Crystal  Case  Method  Remark  Solute-induced increase in specific grain boundary resistance [fΩ m²]  AR [fΩ m²]  Average reflection probability R [%]  Specific Landauer conductance (per unit area) [×10¹⁵ S/m²]
S on Si sites of the (101) twin boundary in the C54 polymorph of TiSi2  2.49 solute atoms per nm², with a the shortest axis and c the longest  r2SCAN + Landauer transport  this method missed its lab check on pure metals' clean boundaries; the solute hardly binds there; the solute's site lies off the boundary plane; may not be converged  0.406  1.39  47.2  0.3399
Ta at the Σ9 (114)[1-10] symmetric tilt grain boundary in fcc Cu  substituting for Cu, 0.92 solute atoms per nm²  LAK + Landauer transport  the same calculation in r2SCAN missed its lab check on pure metals' clean boundaries; a lower structure may exist; may not be converged  0.202  0.324  26.8  0.8267
Al on the Si site at the (111) twin boundary in MnP-type NiSi  0.88 solute atoms per nm²  r2SCAN + Landauer transport  this method missed its lab check on pure metals' clean boundaries; the solute hardly binds there; the solute's site lies off the boundary plane; may not be converged  -0.010  1.55  48.6  0.3144
H solute at the fcc Ir Σ3 (111)[1-10] STGB (coherent twin)  interstitial, 5.21 solute atoms per nm²  LAK + Landauer transport  the same calculation in r2SCAN missed its lab check on pure metals' clean boundaries; the solute hardly binds there; the solute's site lies off the boundary plane; may not be converged  0.0322  0.132  19.7  1.493
symmetric Σ7 (321)[-111] tilt grain boundary in RuAl (CsCl structure) decorated with Mn on Al sites  1.0 solute atoms per nm²  PBEsol + Landauer transport  the same calculation in r2SCAN missed its lab check on pure metals' clean boundaries; the solute hardly binds there; the solute's site lies off the boundary plane; what a magnetic solute adds depends strongly on the functional; may not be converged  0.17  1.24  62.8  0.5083
tantalum replacing nickel at a Σ9 (221)/[1-10] symmetrical tilt grain boundary in NiAl with the CsCl structure  4.06 solute atoms per nm²  LAK + Landauer transport  the same calculation in r2SCAN missed its lab check on pure metals' clean boundaries; a lower structure may exist; may not be converged  0.050  1.23  56.6  0.4594
intergranular Sn in hcp Ru (Σ7 (0001) twist boundary)  substituting for Ru, 2.26 solute atoms per nm²  LAK + Landauer transport  the same calculation in r2SCAN missed its lab check on pure metals' clean boundaries; the solute changed the boundary's structure; may not be converged  0.315  0.948  61.6  0.6500
B at the Σ9 (114)[1-10] symmetric tilt grain boundary in fcc Rh  interstitial, 3.26 solute atoms per nm²  LAK + Landauer transport  the same calculation in r2SCAN missed its lab check on pure metals' clean boundaries; may not be converged  0.105  0.504  54.6  1.084